Compound, Space group, System, Method, Ionization potential (IP) [eV]
AgBi2S3Cl (010) surface, P2_1/m, 6.0 Å film, LAK, 5.58
AlBN2 (100) surface, P-4m2, 7.0 Å film, hybrid DFT (HSE06), 6.33
SnPt2O6, C2/m, "nanosheet, 1 layer", r2SCAN+D3(BJ)-ATM, 7.33
ordered Cd0.25Zn0.75Se0.5Te0.5 (11-20) surface, P3m1, 8.4 Å film, rMS-RPBEl, 5.43